## InGaZnO4 with an amorphous structure, Zn atom (bonded to 5 O; to 4 O without the defect; 3.93 Å from the defect) at interstitial H (charge -1; as a hydroxyl; nearest metals Ga at 2.2 Å, Zn at 2.3 Å, Ga at 2.7 Å, Ga at 2.7 Å and In at 3.0 Å)
DFT-r2SCAN results
remark: such values missed their lab check; a learned potential made the glass; metals trap two of the electrons, and in HSE06 such forms are almost never as stable as charge +1
⁶⁷Zn quadrupolar coupling constant C_Q: 27.6 MHz
quadrupolar asymmetry parameter η_Q: 0.44